Computed values

* amorphous HfO2 with 6.7 OH per nm², reaction [C6H6N]* + Hf(NO3)4 → NO3* + [C6H6N]Hf(NO3)3 at a full inhibitor layer of aniline (bound by aniline + OH* → C6H6N* + H2O; 4.2 per nm²), less one molecule per cell,, 1.19 nm² cell: r2SCAN+rVV10 (remark: not checked against measurements; from a constrained structure, not a true saddle; one patch of a glass that a learned potential made) ETS relative to the separated reactants 0.04 eV, activation barrier from the adsorbed state 0.86 eV
* bare Mo(110) surface, reaction Hf(MeCp)2Me2 → Hf(MeCp)Me2* + MeCp* (Hf(MeCp)2Me2 = dimethylbis(methylcyclopentadienyl)hafnium), 1.12 nm² cell: rev-vdW-DF2//r2SCAN+rVV10 (remark: r2SCAN+rVV10 missed its lab check on barriers; a higher saddle may lie on the way; crowded by its periodic images; the saddle covers only part of the step; the saddle may be that of another motion) ETS relative to the separated reactants -2.03 eV, highest barrier measured from an on-path minimum 0.17 eV